Simulation summary

At the r2SCAN+rVV10+SOC level, Pt5CdSi (#123) shows a density of states N(E) averaged over approximately E_F ± 0.4 eV of 0.590 states/eV per atom.

According to DFT (PBEsol), an As dopant on a Sb site (AsSb) (8-fold site) in CuZr2Sb3 (#115) (1 in 12) has a density of states N(E) averaged over approximately E_F ± 0.4 eV of 0.566 states/eV per atom.

At the DFT (PBEsol) level, an In dopant on an Al site (InAl) (site 1 of 3) in Cu4ZnAl3 (#51) (1 in 12) shows a density of states N(E) averaged over approximately E_F ± 0.4 eV of 0.219 states/eV per atom.

At the optB86b-vdW level, LaCoNi (P-6m2) shows a density of states N(E) averaged over approximately E_F ± 0.4 eV of 1.403 states/eV per atom.

At the hybrid DFT (HSE06) level, the neutral Pd vacancy (VPd) in Y3PdZn2 (#123) (24-atom cell) shows a density of states N(E) averaged over approximately E_F ± 0.4 eV of 0.606 states/eV per atom.

According to DFT (PBEsol), a Bi dopant on a Nb site (BiNb) (site 5 of 5) in Nb5CrCN5 (#6) (1 in 10) (remark: not the ground state) has a density of states N(E) averaged over approximately E_F ± 0.4 eV of 0.410 states/eV per atom, a spin polarisation of the electronic states near the Fermi level of 8.13 %, a total magnetic moment per cell of 5.549 μB and a highest spin moment of any atom of 2.396 μB.

At the DFT (r2SCAN) level, a Cd dopant on an Al site (CdAl) (6-fold site) in Sr2CaAg2Al7 (#12) (1 in 21) shows a density of states N(E) averaged over approximately E_F ± 0.4 eV of 0.384 states/eV per atom.

According to DFT (PBEsol), a neutral Ge vacancy in La3Ga3Ge (Imm2) (35-atom cell) has a density of states N(E) averaged over approximately E_F ± 0.4 eV of 0.852 states/eV per atom.